DFT results

According to r²SCAN+rVV10, the Pm-3m K3AuO(100)/P4/nmm WO3(001) interface has an ideal work of separation (W_sep) of 2.51 J/m^2 and a d_min (film–substrate) of 1.93 Å.

According to r²SCAN with spin–orbit coupling, Ru2SrBa3O9 [P-3m1, #164] has an orbital moment per Ru atom (M ∥ c) of -0.016 μB and a m_orb(Ru) for M ∥ a of -0.012 μB.

At the r²SCAN with spin–orbit coupling level, Al3Pd2MnTi3 [P-62m, #189] shows an orbital moment per Mn atom (M ∥ c) of 0.002 μB and a m_orb(Mn) for M ∥ a of 0.002 μB.

At the HSE06 level, C at an interstitial site (C_i) in glassy TiO2 (average over sites) (remark: this method missed its lab check; a learned potential made the glass; only 1 of 6 sites gave a value) shows an unrelaxed charge transition level from E_VBM, -1 → -2 in the -1 geometry of 4.37 eV, an E_CBM − ε_vert(-1→-2) of -0.10 eV, an unrelaxed charge transition level from E_VBM, -4 → -3 in the -4 geometry of 2.14 eV and an E_CBM − ε_vert(-4→-3) of 2.13 eV.

According to r²SCAN with HSE06 band edges, Ge-site Al (Al_Ge) in BaGe4O9 [P321, #150] (Wyckoff position 1a at (0, 0, 0), chemical potentials most favourable to the defect) (remark: The perfect crystal gains by a distortion that a defect or a carrier set off in another calculation, so it is probably unstable at 0 K, and these numbers are for the undistorted form) has a charge-state 0 formation energy (EF at the VB maximum) of 1.62 eV and a charge-state -1 formation energy (EF at the VB maximum) of 3.25 eV.

According to r²SCAN with HSE06 band edges, N-site O (O_N) in wurtzite-derived Mg2SbN3 (8b position, fractional coordinates 0.16, 0.17, 0.39, equilibrated with the material's decomposition products) (remark: further charges may be stable) has a defect formation enthalpy with the Fermi energy at midgap of 0.80 eV.

At the r²SCAN with HSE06 band edges level, a Zn self-interstitial (Zn_i) in RbZn2HP2O8 [P-1, #2] (remark: further charges may be stable) shows a zero-phonon line for electron capture in charge state +1 of 3.02 eV, a relaxation energy for electron capture in charge state +1 of 1.93 eV, an emission peak energy for radiative electron capture in charge state +1 of 1.09 eV and an emission FWHM at 300 K for electron capture in charge state +1 of 0.84 eV.

According to r2SCAN, PtRuCoTa [Pmmm, #47] has an electric field gradient asymmetry η at the tantalum nucleus of 0.10.